| Formula | System | Method | Remark | Result |
|---|---|---|---|---|
| GaN | Mn(Ga)-Sc(Ga) associate, charge +1, spin 3/2, about Cs symmetry, nucleus: Ga with 4 N at 1.93 to 1.98 Å, 3.25 Å from the atom with the most spin, mean of 2 alike | PBEsol on HSE06 geometries | the sign means little, as η is near 1 | quadrupole coupling eQVzz/h of ⁶⁹Ga 8.64 MHz |
| β-Ga2O3 | vanadium on the Ga site, charge 0, spin 1, on the Ga site with 6 O at a mean 2.00 Å, about Cs symmetry, nucleus: Ga with 4 O at 1.83 to 1.86 Å, 3.33 Å from the atom with the most spin, mean of 2 alike | DD-PBE0 on HSE06 geometries | - | quadrupole coupling eQVzz/h of ⁶⁹Ga 14.9 MHz; net spin on the atom (in its Voronoi cell) 0.003 electrons |